First-principles data

Crystal & Symmetry & Method & Result \\
\hline
VS$_{2}$H & No. 160 & r2SCAN+D3(BJ) & C13 12.44 GPa; C33 49.51 GPa; C44 14.52 GPa; Hill-averaged Poisson ratio 0.243 \\
C3Te2 & Cmce & rev-vdW-DF2 & volume per atom 25 Å3/atom \\